HSE06 ΔSCF on r²SCAN+rVV10 geometries run on amorphous HfO₂ with 6.7 F atoms/nm², F atom (bonded to Si) of intact adsorbed SiF4, coverage 0.84 per nm² (remark: not checked against measurements; one small patch, and a learned potential made the glass; the surface is metastable, as it has a lower form; a bond of the surface opens) finished: F 1s core-level shift (CLS) from the line of F bound to Si in gas-phase SiF₄ = -2.52 eV